amorphous HfO$_2$ with 6.7 OH/nm², reaction [C4H9S]* + Y(MeCp)3 → MeCp* + [C4H9S]Y(MeCp)2 (Y(MeCp)3 = tris(methylcyclopentadienyl)yttrium) at a full inhibitor layer of butanethiol (bound by BuSH + OH* → C4H9S* + H2O; 3.3 per nm²), 1.19 nm² periodic slab model
functional: rev-vdW-DF2//r2SCAN+rVV10
remark: not checked against measurements; from a constrained structure, not a true saddle; one patch of a glass that a learned potential made
transition-state energy relative to the separated reactants: 0.61 eV

bare (110) face of molybdenum, Mo(CO)6 adsorbed on a full inhibitor layer of diethyl sulfide (bound by Et2S → C2H5S* + C2H5*; 2.6 per nm²), less one molecule per cell,, 1.54 nm² periodic slab model
functional: transition-state theory on r2SCAN+rVV10
remark: not checked against measurements; the adsorbed molecule has taken so much charge that it has all but reacted; the inhibitors move aside, over an unknown barrier; the reference layer relaxed to a lower form; with estimated vibrations
Arrhenius E$_{des}$ for intact molecular desorption at 250 °C: 4.24 eV
log10 of the pre-exponential factor for molecular desorption in s⁻¹ at 250 °C: 20.5
log10 of the rate constant for non-dissociative desorption in s⁻¹ at 150 °C: -30.0
log10 of the rate constant for non-dissociative desorption in s⁻¹ at 250 °C: -20.3
log10 of the rate constant for non-dissociative desorption in s⁻¹ at 350 °C: -13.8

dried a-SiO$_2$ with strained, exposed Si sites and 1.4 free OH/nm², reaction O-H* + RuCp2 → O-Ru(C5H5)* + CpH (RuCp2 = bis(cyclopentadienyl)ruthenium), in-plane cell area 1.45 nm², pressure of the gas 10 Pa
functional: transition-state theory on r2SCAN+rVV10
remark: not checked against measurements; one patch of a glass that a learned potential made; the slab has a lower form
Arrhenius activation energy of the gaseous product's desorption step, 250 °C: 1.54 eV
log10 of the product desorption prefactor in s⁻¹ (250 °C): 18.5
lg(k$_{des}$/s⁻¹) for gaseous product desorption, T = 250 °C: 3.6

bare (0001) face of ruthenium, reaction [C4H9S]* + Ru(acac)3 → acac* + [C4H9S]Ru(acac)2 (Ru(acac)3 = tris(acetylacetonato)ruthenium) at a full inhibitor layer of butanethiol (bound by BuSH → C4H9S* + ½ H2; 5.7 per nm²), less one molecule per cell,, in-plane cell area 1.57 nm², pressure of the gas 10 Pa
functional: transition-state theory on optB88-vdW//r2SCAN+rVV10
remark: not checked against measurements; a structure isn't fully relaxed; a surface atom is drawn up, over an unknown barrier; from a constrained structure, not a true saddle; the final products' energy is unknown; with estimated vibrations
log10 of net reaction events per site per second at 150 °C, disregarding competing reactions: -65.1
log10 of net reaction events per site per second at 250 °C, disregarding competing reactions: -54.0
log10 of net reaction events per site per second at 350 °C, disregarding competing reactions: -46.5

bare Cu(111), bis(cyclopentadienyl)dimethylhafnium adsorbed on a full inhibitor layer of acetylacetone (enol) (bound by Hacac → C5H7O2* + ½ H2; 2.7 per nm²), less one molecule per cell,, 1.48 nm² cell
functional: transition-state theory on r2SCAN+rVV10
remark: not checked against measurements; with estimated vibrations
Arrhenius E$_{des}$ for intact molecular desorption at 250 °C: 0.91 eV
log10 of the pre-exponential factor for molecular desorption in s⁻¹ at 250 °C: 17.8
log10 of the rate constant for non-dissociative desorption in s⁻¹ at 150 °C: 6.9
log10 of the rate constant for non-dissociative desorption in s⁻¹ at 250 °C: 9.0
log10 of the rate constant for non-dissociative desorption in s⁻¹ at 350 °C: 10.4

bare (110) face of tungsten, tetrakis(dimethylamido)hafnium adsorbed on a full inhibitor layer of diethyl disulfide (bound by Et2S2 → 2 C2H5S*; 2.7 per nm²), less one molecule per cell,, 1.48 nm² periodic slab model
functional: r2SCAN+rVV10
closest H···W contact, H of the molecule to W of the surface: 2.95 Å
Hf height of the precursor above the pristine layer's top heavy atom: 2.0 Å
net molecular charge in the adsorbed state (Bader partitioning): -0.04 e

m-ZrO$_2$($\bar{1}$11) hydroxylated with 4.5 bridging OH nm⁻², bis(acetylacetonato)dicarbonylruthenium adsorbed, in-plane cell area 1.33 nm², pressure of the gas 10 Pa
functional: transition-state theory on HSE06-D3(BJ)//r2SCAN+rVV10
remark: not checked against measurements; crowded by its periodic images; includes a rearrangement of the surface; the adsorbed molecule has a nearly broken bond
log₁₀ of the equilibrium fractional surface coverage of the undissociated molecule at 250 °C, reactions excluded: 0.0

bare TiN(100) surface, reaction [C4H9S]* + GaMe3 → Me* + [C4H9S]GaMe2 (GaMe3 = trimethylgallium) at a full inhibitor layer of butanethiol (bound by BuSH → C4H9S* + ½ H2; 5.6 per nm²), in-plane cell area 1.78 nm², pressure of the gas 10 Pa
functional: transition-state theory on r2SCAN+rVV10
remark: not checked against measurements; from a constrained structure, not a true saddle; its electronic state is in doubt; the products lie above the transition state; the reference layer relaxed to a lower form; the top may be a constrained point on the way into the layer; with estimated vibrations
activation energy for reaction out of the adsorbed state from the Arrhenius equation at 250 °C: 1.87 eV
lg(A/s⁻¹) for the forward reaction of the adsorbed reactant, T = 250 °C: 10.6
decadic logarithm of the rate coefficient in s⁻¹ for reaction out of the adsorbed state at 250 °C: -7.4

amorphous Al$_2$O$_3$ with 7.2 OH/nm², reaction O-H* + MoO2(acac)2 → O-MoO2(acac)* + Hacac (MoO2(acac)2 = bis(acetylacetonato)dioxomolybdenum) at a full inhibitor layer of aniline (bound by aniline + OH* → C6H6N* + H2O; 4.5 per nm²), less one molecule per cell,, in-plane cell area 1.11 nm², pressure of the gas 10 Pa
functional: transition-state theory on HSE06-D3(BJ)//r2SCAN+rVV10
remark: not checked against measurements; a higher saddle may lie on the way; crowded by its periodic images; from a constrained structure, not a true saddle; one patch of a glass that a learned potential made; the slab has a lower form; the top may be a constrained point on the way into the layer; with estimated vibrations
log10 of net reaction events per site per second at 150 °C, disregarding competing reactions: -41.1
log10 of net reaction events per site per second at 250 °C, disregarding competing reactions: -34.1
log10 of net reaction events per site per second at 350 °C, disregarding competing reactions: -29.3

a-MoO$_3$ surface (4.1 OH nm⁻²) representing the native oxide of molybdenum, inhibitor layer of bis(dimethylamino)dimethylsilane (bound by SiMe2(NMe2)2 + H* → SiC4H12N* + C2H7N), 1.46 nm² periodic slab model
functional: r2SCAN+rVV10
remark: this method missed its lab check on layers' densities and losses; one patch of a glass that a learned potential made; this layer may not form
incremental reaction energy per molecule from 0 to 0.7 molecules per nm²: -1.38 eV

hydroxylated wurtzite ZnO(0001), with 5.6 bridging OH per nm², reaction O-H* + MoF6 → O-MoF5* + HF (with that O pulled off the surface in the product's settled form), 1.08 nm² cell, gas at 10 Pa
functional: transition-state theory on rev-vdW-DF2//r2SCAN+rVV10
remark: not checked against measurements; the polar slab has an unscreened field
Arrhenius activation energy of the gaseous product's desorption step, 250 °C: 0.47 eV
lg(k$_{des}$/s⁻¹) for gaseous product desorption, T = 250 °C: 10.7

amorphous Si3N4 with 4.3 NH2 and 4.3 NH per nm², reaction [C5H7O2]* + Mo(C6H6)2 → [C5H7O2]Mo(C6H6)* + C6H6 at a full inhibitor layer of acetylacetone (enol) (bound by Hacac + NH2* → C5H7O2* + NH3; 3.4 per nm²), less one molecule per cell,, 1.16 nm² cell
functional: optB88-vdW//r2SCAN+rVV10
remark: not checked against measurements; from a constrained structure, not a true saddle; its edge-sharing tetrahedra may be unusually reactive; one patch of a glass that a learned potential made; the slab has a lower form
E$_{TS}$ − E$_{IS}$, with the adsorbed state as initial state (IS): 1.21 eV

Si(100)-(2×1), with one H on each dimer atom, carrying the product of Si-H* + Ru(cymene)(chd) → Si-Ru(cymene)(chd·H)*, reaction Ru(cymene)(chd·H)* + H2 → Ru(chd·H)(H2)* + cymene (with further changes of bonds), in-plane cell area 1.18 nm², pressure of the gas 10 Pa
functional: transition-state theory on rev-vdW-DF2//r2SCAN+rVV10
remark: not checked against measurements; a lower path may exist; the precursor's own reaction is doubtful; with estimated vibrations
decadic logarithm of the rate coefficient in s⁻¹ for reaction out of the adsorbed state at 250 °C: -0.2

Co(0001) at full monolayer H* coverage on fcc sites, reaction Ru(EtCp)2 → C14H17Ru* + H* (by C-H scission; Ru(EtCp)2 = bis(ethylcyclopentadienyl)ruthenium), 0.84 nm² periodic slab model
functional: RPBE//r2SCAN+rVV10
remark: r2SCAN+rVV10 missed its lab check on barriers; crowded by its periodic images
E$_{TS}$ − E$_{IS}$, with the adsorbed state as initial state (IS): 2.42 eV
transition-state energy relative to the separated reactants: 2.75 eV

Si$_{0.5}$Ge$_{0.5}$(100)-(2×1) with the dangling bond of each dimer atom saturated by one H, reaction PH2(tBu) → PH2* + tBu* (opening one of the surface's Si-Ge bonds; PH2(tBu) = (tert-butyl)phosphine), in-plane cell area 1.22 nm², pressure of the gas 10 Pa
functional: transition-state theory on optB88-vdW//r2SCAN+rVV10
remark: r2SCAN+rVV10 missed its lab check on sticking probabilities; a lower path may exist; one random arrangement of the alloy; with estimated vibrations
log10 of net reaction events per site per second at 150 °C, disregarding competing reactions: -19.5
log10 of net reaction events per site per second at 250 °C, disregarding competing reactions: -15.8
log10 of net reaction events per site per second at 350 °C, disregarding competing reactions: -13.2
log10 of net reaction events per site per second at 450 °C, disregarding competing reactions: -11.6

bare NiAl(110) surface, reaction C4H9S* → C4H9* + S* at a full inhibitor layer of butanethiol (bound by BuSH → C4H9S* + ½ H2; 6.5 per nm²), 0.92 nm² periodic slab model
functional: transition-state theory on r2SCAN+rVV10
remark: this method missed its lab check on layers' densities and losses; the product can fall back, so it assumes a further step that takes 1 s; the products may lie far above their lowest places; with estimated vibrations
log10 of net reaction events per site per second at 150 °C, disregarding competing reactions: -7.9
log10 of net reaction events per site per second at 250 °C, disregarding competing reactions: -6.4
log10 of net reaction events per site per second at 350 °C, disregarding competing reactions: -5.4
log10 of net reaction events per site per second at 450 °C, disregarding competing reactions: -4.7